r2SCAN+rVV10 gives the etch step (*Si)2(*SiH)Si(OH) + HF(g) + H2O(g) → (*Si)2(*SiH)SiF + H2O(g) + H2O(g) (HF replacing OH, with H2O as the proton's relay) on Si(100)-(2×1) with one OH and one H on each dimer, all OH on the same side of the dimer row (1.18 nm² surface cell) a zero-point correction to the activation barrier (from the adsorbed state) of -0.01 eV, a zero-point correction to the transition-state energy (relative to the separated reactants) of 0.18 eV, a zero-point correction to the co-adsorption energy of both molecules before reaction of 0.19 eV and a zero-point correction to the reaction energy (from the separated reactants to the separated products) of 0.02 eV. r2SCAN+rVV10 predicts that the etch step (*O)3SnF + HCl(g) → (*O)2SnClF···*OH (HCl adding across the Sn-O back bond; Sn in place of the reacting Si atom) on hydroxylated α-cristobalite SiO2(101) (4.9 OH/nm², single silanols) (1.63 nm² surface cell) has a zero-point correction to the activation barrier (from the adsorbed state) of -0.04 eV, a zero-point correction to the transition-state energy (relative to the separated reactants) of 0.01 eV, a zero-point correction to the adsorption energy before reaction of 0.06 eV and a zero-point correction to the reaction energy (from the separated reactants to the product) of 0.15 eV. r2SCAN+rVV10 gives the reaction SiHCl3(g) → SiHCl2* + Cl* (dissociative adsorption; SiHCl2 goes to the Ge atom and Cl to the Si atom) at neighbouring atoms of two dimers in one row (bare Si and bare Ge) on H-terminated Si(001)-(2×1) except at the reaction site (2.36 nm² surface cell) a zero-point correction to the activation barrier (from the adsorbed state) of -0.02 eV, a zero-point correction to the transition-state energy (relative to the separated reactants) of -0.01 eV, a zero-point correction to the adsorption energy before reaction of 0.01 eV and a zero-point correction to the reaction energy (from the separated reactants to the product) of 0.02 eV. r2SCAN+rVV10 predicts that the etch step (*N)2Si(OH)2 + H2O(g) → (*N)Si(OH)3 + *NH (H2O breaking the Si-N back bond; once the site has reacted with 1 H2O; the site also has a dative bond to *NH2) on β-Si3N4(0001) with 6.0 NH2 and 6.0 NH per nm² (1.50 nm² cell) has a zero-point correction to the activation barrier (from the adsorbed state) of -0.04 eV, a zero-point correction to the transition-state energy (relative to the separated reactants) of 0.05 eV and a zero-point correction to the adsorption energy before reaction of 0.09 eV.